DFT results

- OH adsorbed on the MeCp-precovered Rh(111) surface (1.9 MeCp/nm²), 1.57 nm² cell: optB88-vdW//rev-vdW-DF2 (remark: the same calculation in rev-vdW-DF2 missed its lab check on clean surfaces; the clean surface's cell may differ in width) change in adsorption energy relative to the clean surface (positive = weaker binding) -0.03 eV
- Ni(CO)4_ad on the NiSi(111) facet terminated by both Ni and Si and already bearing Cl adatoms at an areal density of 5.2 nm⁻², 1.16 nm² cell: optB88-vdW//rev-vdW-DF2 (remark: the same calculation in rev-vdW-DF2 missed its lab check on clean surfaces; an adsorbed state may be short-lived; it binds differently on the clean surface) change in adsorption energy relative to the clean surface (positive = weaker binding) 0.56 eV
- Ti(N(CH3)2)4 adsorbed on Si-terminated C54-TiSi2(111) precovered with 5.5 I per nm², 1.82 nm² cell: RPBE//rev-vdW-DF2 (remark: the same calculation in rev-vdW-DF2 missed its lab check on clean surfaces; the clean surface was searched harder than the layer; it binds differently on the clean surface) change in adsorption energy relative to the clean surface (positive = weaker binding) 0.51 eV
- MoO2Cl2 on Si-terminated Mo3Si(110) with 5.9 I atoms per nm² preadsorbed, 1.35 nm² cell: optB88-vdW//rev-vdW-DF2 (remark: the same calculation in rev-vdW-DF2 missed its lab check on clean surfaces; it may split as it lands; it binds differently on the clean surface) change in adsorption energy relative to the clean surface (positive = weaker binding) 2.21 eV
- RuCl2(CO)3 adsorbed on Ru(0001) already carrying 3.9 CH3 adsorbates per square nanometre, 1.02 nm² cell: rev-vdW-DF2 (remark: this method missed its lab check on clean surfaces; it may split as it lands; an adsorbed state may be short-lived) change in adsorption energy relative to the clean surface (positive = weaker binding) 0.47 eV
- N2H4 adsorbed on Mo(110) already carrying 1.1 C6H6 adsorbates per square nanometre, 1.75 nm² cell: optB88-vdW//rev-vdW-DF2 (remark: the same calculation in rev-vdW-DF2 missed its lab check on clean surfaces; the clean surface's cell may differ in width) change in adsorption energy relative to the clean surface (positive = weaker binding) 0.22 eV
- MoF6 on CH3-precovered (6.5 nm⁻²) Si-terminated tetragonal MoSi2(112), 1.24 nm² cell: rev-vdW-DF2 (remark: this method missed its lab check on clean surfaces; the surface itself rearranges; the layer rearranges into a higher form than its reference, and a lower one may exist; a ligand has nearly left the adsorbed molecule; the layer has a lower arrangement that the search missed; may include a further rebuilding of the surface) change in adsorption energy relative to the clean surface (positive = weaker binding) 1.51 eV
- Ru(acac)2(CO)2 adsorbed on Al-terminated RuAl(100) precovered with 22.3 Ru per nm², 1.61 nm² cell, acac: acetylacetonate: optB88-vdW//rev-vdW-DF2 (remark: the same calculation in rev-vdW-DF2 missed its lab check on clean surfaces; the program warned about an electronic state; the search may have missed a lower arrangement of the layer; it binds differently on the clean surface) change in adsorption energy relative to the clean surface (positive = weaker binding) -0.30 eV
- SiH4 adsorbed at 1.3 iPr-amd nm⁻² precoverage on the Si-terminated CoSi2(111) surface, 1.49 nm² cell, iPr-amd: N,N'-diisopropylacetamidinate: optB88-vdW//rev-vdW-DF2 (remark: the same calculation in rev-vdW-DF2 missed its lab check on clean surfaces; the clean surface's cell may differ in width) change in adsorption energy relative to the clean surface (positive = weaker binding) -0.07 eV
- SiH3N(CH3)2 adsorbed on Si-terminated NbSi2(10-12) precovered with 5.2 I per nm², 1.53 nm² cell: r²SCAN+rVV10//rev-vdW-DF2 (remark: the same calculation in rev-vdW-DF2 missed its lab check on clean surfaces; an adsorbed state may be short-lived; it may split as it lands; it binds differently on the clean surface) change in adsorption energy relative to the clean surface (positive = weaker binding) 1.01 eV
- IrCl3 adsorbed on Ir(111) precovered with 4.8 C2H5 per nm², 1.03 nm² cell: rev-vdW-DF2 (remark: this method missed its lab check on clean surfaces; it may split as it lands) change in adsorption energy relative to the clean surface (positive = weaker binding) 0.98 eV
- Co(iPr-amd)2 adsorbed on Co/Si-terminated CoSi(100) precovered with 2.6 CH3 per nm², 1.56 nm² cell, iPr-amd: N,N'-diisopropylacetamidinate: RPBE//rev-vdW-DF2 (remark: the same calculation in rev-vdW-DF2 missed its lab check on clean surfaces; a bond is so stretched that an adsorbate may be little more than its pieces; close to its periodic image, so may depend on the cell's size; may be bound too weakly, as this method favours another spin) change in adsorption energy relative to the clean surface (positive = weaker binding) 1.54 eV